Computed values

Formula	Symmetry	Functional	Result
Cs$_2$HgSeBr$_6$	I4/mmm, tetragonal	r2SCAN+rVV10 shifted to the HSE06 gap	n(E ⊥ c) at 589 nm 2.82; refractive index at 589 nm for light polarized along c 3.78
copper titanium fluoride Cu$_2$TiF$_8$	C2/m, monoclinic	r2SCAN+rVV10	ΔE to next VB (same spin) 0.00 eV
magnesium platinum neptunium oxide MgPtNpO$_6$	P$\bar{3}$1c, trigonal	r²SCAN	energy separation between the spin-up and spin-down valence band maxima 0.06 eV; onset of opposite-spin states above the bottom of the conduction band 0.09 eV
Ni$_7$SiAs$_2$P$_2$	I4/mmm, tetragonal	r²SCAN	plasma frequency 4.25 eV; √⟨v_F²⟩ 5.08 ×10⁵ m/s; bulk resistivity × electron mean free path 15.2 ×10⁻¹⁶ Ω m²; lowest plasma frequency ω$_p$ 1.12 eV; largest intraband plasma frequency 5.15 eV; ρλ product along the best axis 10.5 ×10⁻¹⁶ Ω m²
yttrium cobalt fluoride YCoF$_6$	C2, monoclinic	r2SCAN+U shifted to the HSE06 gap	direct absorption onset at α = 1 μm⁻¹ 4.23 eV; computed E$_{onset}$ − E$_g$ 0.08 eV; direct absorption onset at α = 10 μm⁻¹ 5.09 eV; direct optical absorption coefficient α at λ = 589 nm 0.00 per μm; ideal solar conversion efficiency of a 0.5 micron thick PV cell without phonon-assisted absorption 0.0 %
intermetallic MgRh$_2$Ga	Fm$\bar{3}$m, cubic	r²SCAN	colour parameter L* 76; CIELAB a* -1; CIELAB b* 3; chroma (C*$_{ab}$) 3
CsErCdTe3	Cmcm	r2SCAN+rVV10	electron band mass 0.51 mₑ
AuSb$_2$As	Cm, monoclinic	r²SCAN	plasma frequency 7.26 eV; √⟨v_F²⟩ 11.9 ×10⁵ m/s; bulk resistivity × electron mean free path 11.5 ×10⁻¹⁶ Ω m²; lowest plasma frequency ω$_p$ 6.09 eV; largest intraband plasma frequency 8.58 eV; ρλ product along the best axis 8.45 ×10⁻¹⁶ Ω m²
Heusler YMgZn$_2$	-	r²SCAN	reflectance at 450 nm 58 %; reflectance at 550 nm 42 %; reflectance at 633 nm 45 %; reflectance at 650 nm 48 %
TiV3O8	P1	r2SCAN+U shifted to the HSE06 gap	static index of refraction (electronic only) 2.36; electronic dielectric constant 5.57; real part of the complex refractive index at 589 nm 2.62; long-wavelength birefringence 0.154; birefringence at 589 nm 0.198; direct absorption onset at α = 1 μm⁻¹ 2.35 eV
intermetallic YIrBi	F$\bar{4}$3m, cubic	r2SCAN+rVV10	imaginary part of the interband dielectric function at 0.5 eV 13; imaginary part of the interband dielectric function at 0.75 eV 21; imaginary part of the interband dielectric function at 1 eV 11; imaginary part of the interband dielectric function at 1.25 eV 4.3; imaginary part of the interband dielectric function at 1.5 eV 3.0; imaginary part of the interband dielectric function at 2 eV 11
samarium copper phosphide SmCuP$_2$	I4/mmm, tetragonal	r²SCAN	Bader volume averaged over Sm sites 17.2 Å3; Bader volume averaged over Cu sites 11.7 Å3; Bader volume averaged over P sites 20.7 Å3
strontium copper fluoride Sr$_4$Cu$_6$F$_{19}$	I23, cubic	r²SCAN	μ_0M_s 0.16 T; P(E$_F$) -100 %
intermetallic YbPdIn	P$\bar{6}$2m, hexagonal	r²SCAN	Bader volume averaged over Yb sites 16.7 Å3; Bader volume averaged over Pd sites 25.1 Å3; Bader volume averaged over In sites 23.6 Å3
Pd3PtCu3	R-3	r²SCAN	optical absorption per unit volume of a small spherical particle in water between 400 and 700 nm 17 μm²/μm³; optical absorption per unit volume of a small spherical particle in water between 700 and 1350 nm 3.6 μm²/μm³
calcium zinc tin arsenide CaZnSnAs$_2$	Cmc2$_1$, orthorhombic	r²SCAN	elastic stiffness C44 21.6 GPa; elastic stiffness C55 22.7 GPa; elastic stiffness C66 36.0 GPa
intermetallic NiPtZn$_2$	Pmmn, orthorhombic	r²SCAN	density of states at the Fermi energy 0.34 per eV per atom
Na2LiZnBr5	Cmc21	r2SCAN+rVV10	formation energy per atom -1.49 eV atom⁻¹
C$_4$H$_4$N$_6$	Fdd2, orthorhombic	r2SCAN+rVV10	valence-band separation E$_{v1}$ − E$_{v2}$ 0.00 eV
LaCrB4	Pbam, #55	r²SCAN	Bader volume averaged over La sites 17.6 Å3; Bader volume averaged over Cr sites 10.1 Å3; Bader volume averaged over B sites 9.6 Å3
C$_4$H$_{12}$Cu$_3$Mo$_2$N$_2$O$_{10}$	P$\bar{1}$, triclinic	r2SCAN+U+rVV10	nitrogen electric field gradient (V$_{zz}$) -5.40 ×10²¹ V/m²; N quadrupolar asymmetry parameter η$_Q$ 0.36; unsigned quadrupole coupling constant (QCC) of N 2.67 MHz; highest-frequency N NQR line 2.24 MHz; molybdenum electric field gradient (V$_{zz}$) 7.12 ×10²¹ V/m²; Mo quadrupolar asymmetry parameter η$_Q$ 0.30
intermetallic Sr$_3$Au$_2$Zn$_4$	C2/m, monoclinic	r²SCAN	colour parameter L* 83; CIELAB a* -1; CIELAB b* 1; chroma (C*$_{ab}$) 1
Li7W5O16	P1	r2SCAN+U	d$_{NN}$(W–O) 1.76 angstrom; d$_{NN}$(Li–O) 1.83 angstrom
intermetallic Li$_5$Mg$_7$	C2/m, monoclinic	r²SCAN	Bader volume averaged over Li sites 4.2 Å3; Bader volume averaged over Mg sites 32.8 Å3